We ran GGA-PBE on VMoNbO6 (Cm) and found that its mean distance from the Mo site to its 6 nearest neighbours is 2.047 Å.
When monoclinic TaMoC₂ (C2/m) is calculated with GGA-PBE, the mean distance from the Mo site to its 6 nearest neighbours is 2.213 Å.
We ran GGA-PBE on monoclinic TaMoO₄ (P2₁/c) and found that its mean distance from the Mo site to its 6 nearest neighbours is 2.124 Å.
We ran GGA-PBEsol on monoclinic Ta₂Mo₂CN₃ (C2/m) and found that its mean distance from the Mo site to its 6 nearest neighbours is 2.173 Å.
We ran PBE+D3(BJ) on monoclinic ordered MoS₀.₂₅Se₁.₇₅ (Pm) and found that its mean distance from the Mo site to its 6 nearest neighbours is 2.512 Å.
When monoclinic MoPtSe₄ (P2/m) is calculated with rVV10 (remark: not the ground state), the mean distance from the Mo site to its 6 nearest neighbours is 2.589 Å.
When monoclinic Hf₂Mo₅N₇ (C2/m) is calculated with GGA-PBE, the mean distance from the Mo site to its 6 nearest neighbours is 2.222 Å.
We ran GGA-PBEsol on monoclinic MoTiV₂O₈ (Cm) and found that its mean distance from the Mo site to its 6 nearest neighbours is 1.965 Å.